r²SCAN+rVV10 run on KThCuPo₃(010) surface (space group No. 63) finished: VBM depth below vacuum = 3.24 eV
DFT (r2SCAN) run on Ni5Pt3O12 (space group R3c) finished: mass density = 8.86 g/cc, decomposition energy (negative if stable) = 34 meV per atom, energy of cohesion = 4.60 eV atom⁻¹, Fermi-level density of states = 0.25 per eV per atom
DFT (r2SCAN) run on Cu₉Al₇Te₁₆ (space group No. 81) finished: formation energy = -0.38 eV atom⁻¹
DD-RSH-CAM with spin-orbit coupling run on AlTe (space group No. 12) finished: calculated band gap Eg = 2.08 eV
PBE0 run on Y₇AlGeSi₇O₂₈ (space group No. 1) finished: formation energy = -3.24 eV atom⁻¹
DFT (r2SCAN) run on FeCo₂Ni₂Zn (space group No. 123) finished: rigidity modulus = 87 GPa, Young's modulus = 225 GPa
r²SCAN+rVV10 run on CsPa₃O₂N₄ (space group No. 12) finished: formation energy = -2.35 eV atom⁻¹
DFT (r2SCAN) run on K7LiSi8 (space group Pa-3) finished: magnetization M = 0.00 Bohr magnetons per atom